## α-cristobalite SiO2(101) surface with 4.9 single silanol groups per nm², band of the bend of OH bonded to Hf (mixed with the torsion of OH bonded to Si; one mode per cell) at the reacting site after the step Hf-O-H* + TiCl4 → Hf-O-TiCl3* + HCl (earlier: HfCl4 binds at O-H and loses Cl as HCl, then H2O replaces the grafted group's Cl with OH, releasing HCl (three times)), 1.6 nm² cell
rev-vdW-DF2 results
remark: such values missed their lab check in r2SCAN+rVV10; the product may have lower forms
harmonic vibrational wavenumber ν̃: 469 cm-1